First-principles data

- Cu3AgBr4 in P-43m, +1% biaxial strain in the (001) plane: GGA-PBE density 5.012 g/cm³, mean distance to the nearest neighbour 2.529 Å, shortest distance from Ag to its first shell of neighbours 2.709 Å, longest distance from Ag to its first shell of neighbours 2.709 Å, strain normal to the (001) plane -1.553 %
- ordered HgS0.6Se0.4 in R3m, #160: Stillinger-Weber (force field) volume 26.3 Å³ per atom
- ordered W0.5Mo0.5Al5 in P312, #149: LAK (remark: doubtful: it includes the strain energy of another functional's geometry) formation energy -0.23 eV per atom
- C2GePb5 in R3m, #160: GGA-PBEsol volume 24.8 Å³ per atom